First-principles data

Formula, Symmetry, Functional, Result
BiCaCu, P4/nmm, WC, volume 23.7 Å³ per atom
Ag2Cu2Pt3, C2/m, PBEsol, formation energy per atom 0.00 eV/atom
MoCoSi, F-43m, PBEsol, density of states within about 0.2 eV of the Fermi energy 1.416 states/eV per atom; mean Fermi velocity ⟨vF⟩ 1.844 10⁵ m/s; DOS spin polarization near EF 29.18 %; largest atomic spin magnetic moment 0.313 μ_B
Pb5Se6, C2/m, r2SCAN, crystal density 7.564 g/cm^3; average nearest-neighbour interatomic distance 2.966 Å; a-axis lattice constant 7.394 Å; b 12.79 Å; unit-cell parameter c 7.424 Å; β (conventional cell) 109.2 °